Calculated properties

[DFT (r2SCAN)] Co2Ni4B3 (space group I4/mcm), no spin: density = 8.39 g/cm³, cohesive energy = 5.38 eV/atom, states at Fermi level = 1.01 per eV per atom
[DFT (r2SCAN)] tetragonal Mn2Ge (space group I4/mmm): net magnetic moment = 0.92 μB/atom
[PBEsol+DMFT at 600 K with a fixed double counting, paramagnetic] monoclinic Cu2NiSnS4 (CNTS) (space group C2), double counting: fixed, kelvin: 600: paramagnet's gap by DMFT = 0.0 eV, mass enhancement by DMFT = 1.9, electronic heat capacity coefficient γ by DMFT, per formula unit = 30.0 mJ/(mol K²), paramagnet's largest lasting local moment along one axis by DMFT = 0.7 μB, largest instantaneous local moment along one axis by DMFT = 1.10 μB; vs measured: Cu2NiSnS4 (phase not stated): optical gap = 1.35 eV (direct, Cu-rich and Ni-poor film, Tauc plot)
[DFT (r2SCAN)] monoclinic AlFe4Mn2S8 (space group C2): formation energy = -0.76 eV/atom
[hybrid DFT (HSE06)] triclinic W2CuYO8 (space group P-1): calculated least direct gap = 2.75 eV, calculated band gap with spin-orbit coupling = 2.55 eV, density = 6.90 g/cm³, energy above competing phases = 43 meV/atom
[DFT (r2SCAN)] trigonal TcRuBiO6 (space group P-31c): calculated band gap = 0.15 eV
[DFT (r2SCAN)] rhombohedral Pa4C3 (space group R-3m): density = 12.94 g/cm³, energy above competing phases = 38 meV/atom, cohesive energy = 7.36 eV/atom, states at Fermi level = 0.88 per eV per atom
[r2SCAN+rVV10] K2TaO3F (space group I4mm): volume = 15.1 Å³/atom
[DFT (PBE)] monoclinic HfOF2 (hafnyl fluoride) (space group P21/c): density = 7.09 g/cm³, energy above competing phases = -8 meV/atom, cohesive energy = 6.59 eV/atom
[r2SCAN+U] VOF (space group P42/m): formation energy = -2.85 eV/atom
[r2SCAN+rVV10] RuO2 (space group P21/m), no spin: density = 6.66 g/cm³, cohesive energy = 5.14 eV/atom, states at Fermi level = 0.012 per eV per atom; vs measured: RuO2 (P42/mnm): cohesive energy = 5.02 eV per atom (heats of formation); RuO2 (tetragonal, P42/mnm): density = 6.97 g/cm³ (relative density)
[DFT (r2SCAN)] orthorhombic In2NiY6 (space group Immm): volume = 27.9 Å³/atom
[DFT (r2SCAN)] murashkoite (iron(III) phosphide), NM calculation: formation energy = -0.37 eV/atom; vs measured: FeP (Pnma): formation enthalpy = -28 kcal/mol (298 K)
[r2SCAN+rVV10] monoclinic W2TeCl5 (space group C2/m): largest atomic moment = 1.06 μB, magnetisation = 0.00 T, lead of parallel spins over the best other order = -101 meV per magnetic atom
[r2SCAN+U] rhombohedral Cr2Al3Co3O12 (space group R3): volume = 8.8 Å³/atom
[DFT (PBE)] BaZn(SeO3)2 (space group R-3): net magnetic moment = 0.00 μB/atom
[r2SCAN+rVV10] monoclinic RuC3O4Br2 (space group Cm): formation energy = -0.85 eV/atom
[DFT (r2SCAN)] rhombohedral Au3K2Si2 (space group R-3m): formation energy = -0.28 eV/atom
[DFT (r2SCAN)] orthorhombic Fe2HfGe2 (space group Pbcm): density = 10.00 g/cm³, cohesive energy = 4.97 eV/atom, states at Fermi level = 0.43 per eV per atom
[r2SCAN+D4] monoclinic SbBO3 (space group Cc): density = 3.84 g/cm³
[HSEsol] tetragonal MgNaAs (space group P4/nmm): calculated band gap = 1.78 eV
[DFT (PBE)] Ru2VGa (space group Fm-3m): bulk modulus = 239 GPa
[r2SCAN+rVV10] tetragonal AgCaTlTe2 (space group I-4m2): net magnetic moment = 0.00 μB/atom
[DFT (PBE)] tetragonal SnCdTl2Te4 (space group I-42m): net magnetic moment = 0.00 μB/atom